Simulation summary

Calculations on an isolated 0.62 nm thick (111) slab of Cu (space group #225) (slab of 3 atomic layers, ordered Cl adlayer (9 atoms/nm²) on the top surface) with RPBE on rescaled r2SCAN geometries yield a DOS at E_F per conductor atom of 0.365 states/(eV atom).

With dielectric-dependent r2SCAN hybrid on r2SCAN geometries, we obtain for Si_As substitutional defect at a 90° Shockley partial with Ga core in AsGa (space group #216) (Burgers vector 1/6⟨112⟩, line along ⟨110⟩, glide plane (111), core structure: glide set, with the double-period reconstruction, one defect per 16.0 Å of line) (remark: the same calculation in r2SCAN missed its lab check in Si; includes the potential of a charged line, which depends on the cell) a defect–dislocation interaction energy at E_F = E_g/2 above the VBM, attraction counted as positive, charge +1 at the core and -1 in bulk of 0.05 eV.

With LC-ωPBE-D3(BJ)/SMD//B3LYP-D4, we obtain for the attack of two HF molecules in water that cleaves the Mo–O bond of MoO2(OH)-OMoO2OH (a molecular model of MoO3) (via initial addition of the incoming ligand to the metal, 1 M etchant as a preformed complex, 3 added explicit waters) (remark: this method missed its lab check; in ωB97M-V/SMD it lies below a neighboring minimum, so is no barrier from that side; includes the metal's uptake of water; the metal may hold too few waters; forms with a further bridge, which can be much lower, were left out) a free energy of the Mo–O bond-breaking transition state TS4 relative to the isolated reactants at 25 °C of 2.4 kJ mol⁻¹.

Calculations on the etch step (*Si)2SiCl2 + Cl2(g) → (*Si)SiCl3 + *SiCl (Cl2 breaking the Si-Si back bond; once the site has reacted with 1 HCl) on mono-H-terminated Si(111), one H per top-layer Si (surface area of 1.15 nm² per cell) with HSE06-D3(BJ)//r2SCAN+rVV10 (remark: not checked against measurements) yield an adsorption energy E_ads prior to reaction, with negative values for exothermic adsorption of -0.27 eV and a reaction energy from the separated reactants to the product, at the best site found of -1.94 eV.